Formula; Space group; Functional; Volume [Å³/atom]
GeSi₅C₆; R3, no. 146; PBEsol; 10.6
Mg₂Cd₃Te₅; R3m, no. 160; PET-OMAD-S (machine-learned potential); 33.9
Hg₂Be₃S₅; R3m, no. 160; PBEsol; 18.1
MgCd₃S₄; P4̄3m, no. 215; PBEsol; 24.1